Q: What does optB88-vdW//rev-vdW-DF2 give for the reaction Mo(CH2CHCH2)Cp(CO)2* → Mo(cyclo[CCHCHCHCH])(CH2CHCH2)(CO)2* + H* on Mo(110) precovered with 1.1 (Cp) per nm² (simulation cell of 1.75 nm² in the surface plane) (remark: the same calculation in rev-vdW-DF2 missed its lab check on clean surfaces' barriers)?
A: The transition-state energy referenced to the vapour-phase reactant is -3.90 eV and the transition-state energy relative to that on the clean surface, both referenced to the gas phase is -0.09 eV.

Task: estimate the harmonic transition-state theory on RPBE//rev-vdW-DF2 result for the reaction Al(CH3)3* → Al(CH3)2* + CH3* on Al/Ni-terminated NiAl(110) precovered with 0.6 iPr-amd per nm² (1.64 nm² cell, iPr-amd: N,N'-diisopropylacetamidinate) (remark: may be too fast, as any rise to the separated fragments isn't counted).
Answer: log10 of the rate constant of the forward reaction in s⁻¹ at 200 °C 9.4, log10 of the rate constant of the forward reaction in s⁻¹ at 300 °C 10.0, log10 of the rate constant of the forward reaction in s⁻¹ at 400 °C 10.4 and log10 of the reactive sticking coefficient at 300 °C, neglecting site blocking by the layer -9.0

Q: What does HSE06 ΔSCF on r2SCAN+rVV10 geometries give for a C atom (in C5H8O2; bonded to 3 H and C; one of 2 alike) of reacted acetylacetone (enol) (inserted into a surface Si-Si bond) on Si(100)-(2×1) with every dimer capped by one NH2 and one H, the NH2 groups aligned on one side of the row (adsorption density 0.85 nm⁻²) (remark: not checked against measurements; other products may be lower)?
A: The carbon 1s core-electron binding energy shift (ΔCEBE) relative to the C site bonded to 3 H and one C in gaseous H(acac), 1.49 Å from its non-hydrogen neighbor is -1.81 eV.

Task: estimate the PBEsol on r2SCAN geometries result for copper interstitial in amorphous CaMgSi2O6 (ensemble mean over amorphous models, lowest-energy site in each) (remark: not checked against measurements; a learned potential made the glass).
Answer: double donor level (+/2+) above Ev 0.54 eV and transition level (-/+) above Ev 3.28 eV

Q: What does rev-vdW-DF2 give for hydrogen adatom on CO-precovered rhodium (111) (4.0 × 10¹⁴ CO per cm²) (simulation cell of 1.01 nm² in the surface plane)?
A: The total net Bader charge summed over the adsorbate atoms is -0.14 e, the ΔWF on adsorption is 0.00 eV and the highest harmonic vibrational frequency of the adsorbate is 1141 cm⁻¹.

Task: estimate the r2SCAN meta-GGA result for Sb-doped monoclinic HfO2 (P21/c) with Sb on 18.8% of cation sites and charge-compensating vacancies on 4.69% of O sites (relaxed lattice parameters and positions (zero stress), one Hf26Sb6O61 SQS, no configurational averaging) (remark: not checked against measurements).
Answer: calculated band gap Eg (counting any defect levels) 2.27 eV

Q: What does PBEsol + Boltzmann transport with a constant mean free path give for tetragonal RhPb2 (space group I4/mcm) (r²SCAN geometry) (remark: not checked against measurements)?
A: The [ρ(B) − ρ(0)]/ρ(0) (orbital, B ⊥ J, mean of three axes, Bλ = 100 T nm) is 3.1 %, the [ρ(B) − ρ(0)]/ρ(0) (orbital, B ⊥ J, mean of three axes, Bλ = 1000 T nm) is 70 %, the orbital LMR at B × MFP = 100 T nm (mean of three axes) is 1.6 % and the orbital LMR at B × MFP = 1000 T nm (mean of three axes) is 27 %.

Q: What does B2GP-PLYP-D3(BJ)//ωB97X-D3(BJ) give for the gas-phase dissociative electron attachment e⁻ + CuEt → Cu + C2H5⁻ (remark: not checked against measurements)?
A: The thermochemical onset at 0 K is 2.53 eV.

Task: estimate the optB88-vdW//r2SCAN+rVV10 result for the reaction [C6H6N]* + Ru(dmbd)(CO)3 → [C6H6N]Ru(dmbd)(CO)2* + CO (Ru(dmbd)(CO)3 = tricarbonyl(2,3-dimethylbutadiene)ruthenium) at a full inhibitor layer of aniline (bound by aniline → C6H6N* + ½ H2; 4.5 per nm²) on bare TiN(100) (1.78 nm² cell) (remark: not checked against measurements; from a constrained structure, not a true saddle; its electronic state is in doubt).
Answer: activation energy from the adsorbed state 4.88 eV

Q: What does r2SCAN+rVV10 give for polar orthorhombic (Pca21) HfO2 with La on 3.12% of the cation sites, Al on 3.12% of the cation sites and compensating vacancies on 1.56% of the O sites (stress-free, one quasi-random Hf30LaAlO63 cell)?
A: The average QTAIM atomic charge of La is 2.12 e, the average QTAIM atomic charge of Hf is 2.73 e, the average QTAIM atomic charge of Al is 2.59 e and the average QTAIM atomic charge of O is -1.37 e.

Task: estimate the r2SCAN meta-GGA result for wurtzite ZnO (stress-free) (remark: the same calculation in r2SCAN+rVV10 missed its lab check).
Answer: εxx^∞ (x ⊥ c) 4.34 and high-frequency dielectric constant parallel to the c axis 4.40

Task: estimate the transition-state theory on optB88-vdW//r2SCAN+rVV10 result for (cyclopentadienyl)trimethoxohafnium adsorbed on a full inhibitor layer of butanethiol (bound by BuSH → C4H9* + S* + ½ H2; 2.7 per nm²) on clean W(110) surface (lateral cell area: 1.48 nm²) (remark: not checked against measurements; with estimated vibrations).
Answer: Arrhenius activation energy Ea,des for desorption of the intact molecule, T = 250 °C 0.94 eV, log10 of the molecular desorption rate constant in s⁻¹ at 150 °C 7.1, log10 of the molecular desorption rate constant in s⁻¹ at 250 °C 9.2 and log10 of the molecular desorption rate constant in s⁻¹ at 350 °C 10.7